Crystal  Theory  Remark  ε(+1/0) − Ev [eV]  Ec − ε(+1/0) [eV]  Vacuum-referenced (+1/0) charge transition level [eV]  ε(0/-1) − Ev [eV]  Ec − ε(0/-1) [eV]  Vacuum-referenced (0/-1) charge transition level [eV]
an adatom of Al on free-standing monolayer antimonene (buckled honeycomb)  r2SCAN+rVV10  such values missed their lab check  -0.07  1.58  -5.14  1.15  0.35  -3.92